Calculated properties

K2ZnV2O7 (C2/c) was studied in r²SCAN+U, where its calculated density equals 3.00 g/cm^3 and its ΔE vs. competing phases equals 11 meV/atom. Within r²SCAN, BiScCl6 (C2) is found to have a calculated density of 3.19 g/cm^3, a ΔE vs. competing phases of 0 meV/atom and a cohesive energy per atom of 3.56 eV per atom. Mg2MnCu3Sb2As (Imm2) was studied in r²SCAN, where its calculated density equals 6.10 g/cm^3, its ΔE vs. competing phases equals 60 meV/atom, its cohesive energy per atom equals 3.19 eV per atom and its DOS at the Fermi level equals 0.07 per eV per atom. Sb2Te3 (antimony telluride) (P63mc) was studied in r²SCAN+rVV10, where its calculated density equals 6.29 g/cm^3, its ΔE vs. competing phases equals -35 meV/atom and its cohesive energy per atom equals 2.75 eV per atom. In the lab, Sb2Te3 (R-3m) shows a density of 6.57 g/cm³ and a cohesive energy of 2.53 eV per atom (heats of formation). NdAsSe (Pnma) was studied in r²SCAN+rVV10, where its calculated density equals 6.86 g/cm^3 and its ΔE vs. competing phases equals 26 meV/atom. In2ZrS4 (Imma) was studied in r²SCAN, where its calculated density equals 4.40 g/cm^3, its ΔE vs. competing phases equals 138 meV/atom, its cohesive energy per atom equals 4.22 eV per atom and its DOS at the Fermi level equals 0.53 per eV per atom. Ba3SrSc2Ta2O12 (P42/mcm) was studied in r²SCAN, where its calculated density equals 6.88 g/cm^3, its ΔE vs. competing phases equals 6 meV/atom and its cohesive energy per atom equals 6.79 eV per atom. NaFe2Rh3O8 (P4332) was studied in r²SCAN+U, where its calculated density equals 6.15 g/cm^3 and its ΔE vs. competing phases equals 44 meV/atom. Bi2Nb3Te5 (I-43m) was studied in rev-vdW-DF2, where its calculated density equals 8.93 g/cm^3 and its ΔE vs. competing phases equals 32 meV/atom. Within r²SCAN, Ta8WRe3Au12 (P4mm) is found to have a calculated density of 18.58 g/cm^3, a ΔE vs. competing phases of 68 meV/atom, a cohesive energy per atom of 5.77 eV per atom and a DOS at the Fermi level of 0.42 per eV per atom. NaAu2Tl (Cmcm) was studied in r²SCAN, where its calculated density equals 11.14 g/cm^3, its ΔE vs. competing phases equals 124 meV/atom, its cohesive energy per atom equals 2.67 eV per atom and its DOS at the Fermi level equals 0.31 per eV per atom. Nb6NiAl (Pm-3) was studied in r²SCAN, where its calculated density equals 7.94 g/cm^3, its ΔE vs. competing phases equals 63 meV/atom and its DOS at the Fermi level equals 1.51 per eV per atom. Within r²SCAN, LuSc7O4 (R3m) is found to have a calculated density of 4.84 g/cm^3, a ΔE vs. competing phases of 112 meV/atom, a cohesive energy per atom of 5.69 eV per atom and a DOS at the Fermi level of 0.40 per eV per atom. Li2MgGeO4 (lithium magnesium germanate) (Pmn21) was studied in r²SCAN, where its calculated density equals 3.38 g/cm^3 and its cohesive energy per atom equals 4.87 eV per atom. Within r²SCAN, LaRu2IrB2 (Cmmm) is found to have a calculated density of 11.28 g/cm^3, a ΔE vs. competing phases of 41 meV/atom, a cohesive energy per atom of 6.57 eV per atom and a DOS at the Fermi level of 0.52 per eV per atom. Within r²SCAN+rVV10, ordered MgSe0.75S0.25 (R3m) is found to have a calculated density of 3.88 g/cm^3, a ΔE vs. competing phases of 14 meV/atom and a cohesive energy per atom of 3.82 eV per atom.